Simulation summary

rock salt Al0.75Sc0.25N with P on 8.33% of the anion sites (stress-free, one quasi-random Al36Sc12P4N44 cell) was studied in r2SCAN+rVV10, where its CN_eff(P) equals 5.7 and its average bond length of P equals 2.410 angstrom.